HfZr3N4 (hafnium zirconium nitride) in P-6m2, #187, neutral V_N center (next to 6 Zr), 32-atom cell by PBEsol -> density of states within about 0.4 eV of the Fermi level 0.307 states/eV per atom
FrRbMnF5 (francium rubidium manganese fluoride) in Pmmm, #47, O_F center (5-fold site), 1 in 20 by r2SCAN+rVV10 -> net spin moment of the cell 1 μB, largest spin moment on one atom 3.410 μB
CsNaMg2Sb2 in C2/m by r2SCAN -> lattice constant a 8.532 Å, lattice constant b 4.927 Å, lattice constant c 9.290 Å, density 3.810 g/cm³, mean distance to the nearest neighbour 3.122 Å, mean distance from Mg to its 7 nearest neighbours 3.009 Å
Ca-Ir-Ga compound Ca2Ir2Ga in Immm, #71, (100) surface, 4.0 Å film by r2SCAN -> surface energy 1.19 J/m2
Cu2GeSe3 in Cmc21, #36, (100) surface, 11.7 Å film by HSE06 -> electron affinity 4.01 eV
Sc2IrCrO8 (scandium iridium chromium oxide) in Cmmm, #65 by HSE06 -> largest spin moment on one atom 1.347 μB
SnSi15 (tin silicide) in Pmm2, #25 by LDA -> theoretical widest gap near the Fermi level 0.212 eV, theoretical gap between filled and empty levels 0.212 eV
W3GeSi5 in Fmm2, #42 by r2SCAN+rVV10 -> density of states within about 0.4 eV of the Fermi level 0.113 states/eV per atom
TiSi4C5 in Cm, P substituting for Si (site 4 of 4), 1 in 12 by HSEsol (remark: doubtful) -> net spin moment of the cell 0.250 μB, largest spin moment on one atom 0.059 μB
Pu-Pt compound Pu2Pt in Pnma, #62 by PBEsol+SOC -> magnetic moment 3.50 μB/atom
Ba-Ir-Cu compound Ba2IrCu in R3m, #160 by PBEsol -> density of states within about 0.4 eV of the Fermi level 0.670 states/eV per atom
Ti6Pb2O (titanium lead oxide) in P-3m1, #164, In_Pb center, 1 in 6 by BLYP -> density of states within about 0.4 eV of the Fermi level 1.072 states/eV per atom